At the HSE06 hybrid DFT level, Sn substituting for Al in TiCu2Al (space group Fm-3m) (1 in 8) shows a near-Fermi-level density of states (DOS, window half-width ≈ 0.4 eV) of 0.347 states/eV per atom.
According to DFT-LDA, neutral Ga on the S site in In$_3$GaTe$_3$S (space group Cm, monoclinic) (pure-element reservoirs, 32-atom supercell) (remark: doubtful: it includes the strain energy of another functional's geometry) has an E$_{form}$ of 1.70 eV.